Simulation summary

Formula	System	Method	Remark	Thermodynamic charge-state transition energy (+2/0) from the top of the silicon valence band [eV]
a Si vacancy near the interface of Si3N4 on Si(111)	0.7 Å into the Si from interface 1, at a site bonded to 1 N + 3 Si	TASK	one site in one model; a metastable level in HSE06; a nearby site is lower; a lower state of another sort isn't counted; the defect moves or rebonds away from this site; includes a wider rearrangement of the stack; the same calculation in HSE06 missed its lab check	0.03